According to r2SCAN+U, with Ce³⁺ and U = 5 eV, CeNiAl2 [Cmcm] (U: 5, valence: 3) has a r2SCAN+U energy of the highest occupied 4f state of -2.8 eV and a lowest empty 4f level in r2SCAN+U of 2.9 eV.